DFT results

When monoclinic B6LiNa5O12 [C2, no. 5] (compare: mixture) is calculated with PBEsol against the same mixture relaxed again, the PBEsol decomposition energy ΔE_decomp (compound minus competing-phase mixture) is 49 meV/atom. When tetragonal In3Li3Sn5 [P-42m, no. 111] is calculated with r²SCAN+rVV10, the magnetic moment per atom is 0.00 Bohr magnetons per atom. When orthorhombic Cr2Se5Sn [Pca21, no. 29] is calculated with r²SCAN+rVV10, the maximum local magnetic moment is 2.91 μB, the spontaneous magnetization is 0.00 T and the magnetic energy difference ΔE = E_other − E_FM (lowest-energy other order) is -2 meV per magnetic atom. When orthorhombic As2CdRbTi [Pbcm, no. 57] is calculated with r2SCAN meta-GGA (remark: the magnetic order is undecided), the magnetic moment per atom is 0.06 Bohr magnetons per atom. We ran r2SCAN meta-GGA on the (001) surface of MnP-type FeAs [Pnma] and found that its vacuum work function is 5.09 eV. When the tetragonal CuMn4 (105) surface [I4/mmm, no. 139] is calculated with r2SCAN meta-GGA, the specific surface energy is 1.70 J/m². When Cu2Ga2O5 [Pna21] is calculated with r2SCAN meta-GGA, the theoretical min. direct gap is 1.24 eV. We ran HSE06 hybrid DFT on trigonal O6TcTi2 [P-31m, no. 162] and found that its theoretical electronic band gap is 2.60 eV. When rhombohedral MgP5PtSc3 [R3m, no. 160] is calculated with r²SCAN+rVV10, the volumetric mass density is 4.61 g/cm^3, the ΔE vs. competing phases is 153 meV/atom, the atomization energy per atom is 5.03 eV atom⁻¹ and the total DOS at the Fermi energy is 0.21 per eV per atom. When orthorhombic CdMn3Se4 [Pmma, no. 51] is calculated with HSE06 hybrid DFT, the ΔH_f is -0.92 eV atom⁻¹. We ran G0W0 from r²SCAN on monoclinic Al3Cs3F18Na2Ti [Cm, no. 8] (start: r²SCAN) and found that its minimum over k of E_c(k) − E_v(k) in r2SCAN-based G0W0 is 10.15 eV and its energy of the minimum direct gap above E_g in r²SCAN-based G₀W₀ is 0.00 eV. We ran r2SCAN meta-GGA on tetragonal PtSr3Te4 [P4/nmm, no. 129] and found that its volume is 34.6 Å3/atom. When Ca5Zr3Ge7TeO28 [Pm] (no spin) is calculated with r2SCAN meta-GGA, the ΔH_f is -2.57 eV atom⁻¹. When tetragonal ordered LiHg0.5Zn0.5I2 [I-42m, no. 121] is calculated with r2SCAN meta-GGA, the theoretical electronic band gap is 2.60 eV. We ran r2SCAN meta-GGA on Al2Si [P3] and found that its magnetic moment per atom is 0.00 Bohr magnetons per atom. When ZnMn2SiS5 [P21] is calculated with r²SCAN+rVV10, the maximum local magnetic moment is 4.14 μB, the spontaneous magnetization is 0.00 T and the magnetic energy difference ΔE = E_other − E_FM (lowest-energy other order) is -82 meV per magnetic atom. We ran r²SCAN+rVV10 on triclinic B2F3O3Sb [P1, no. 1] and found that its bulk elastic modulus is 39 GPa. We ran r2SCAN meta-GGA on triclinic B11Si10 [P-1, no. 2] (without spin polarization) and found that its volume is 13.3 Å3/atom. When Ba4TiIr2O12 [P63mc] is calculated with r2SCAN meta-GGA, the bulk elastic modulus is 84 GPa. We ran r²SCAN+rVV10 on monoclinic ordered ZnTe0.6Se0.4 [C2, no. 5] and found that its volumetric mass density is 5.60 g/cm^3, its ΔE vs. competing phases is 15 meV/atom and its atomization energy per atom is 2.77 eV atom⁻¹. When monoclinic AuCuNiSe [Pm, no. 6] is calculated with r²SCAN+rVV10, the theoretical electronic band gap is 0.00 eV. When orthorhombic BCo2PSe6 [Pmn21, no. 31] is calculated with r²SCAN+rVV10, the magnetic moment per atom is 0.00 Bohr magnetons per atom. We ran r²SCAN+rVV10 on the cubic P6S2Zn11 (111) surface [I-43m, no. 217] (remark: may be polar) and found that its specific surface energy is 0.81 J/m². When BaAg3P [I4/mmm] is calculated with r2SCAN meta-GGA, the volumetric mass density is 7.29 g/cm^3, the ΔE vs. competing phases is 172 meV/atom, the atomization energy per atom is 3.17 eV atom⁻¹ and the total DOS at the Fermi energy is 0.46 per eV per atom.